First-principles data

At the r2SCAN level, Co$_{83}$B$_{17}$ glass (remark: a learned potential made the glass) shows a density of 8.483 g/cm³, a mean coordination of 12.225, a mean bond length of 2.418 Å and a formation energy of 0.051 eV/atom.